Compound & Symmetry & Case & Functional & Remark & E_surf [J m⁻²] \\
\hline
FeTi2Si2 & C2/m & (010) surface, 7.5 Å film & HSE06 & doubtful: it includes the strain energy of another functional's geometry & 1.97 \\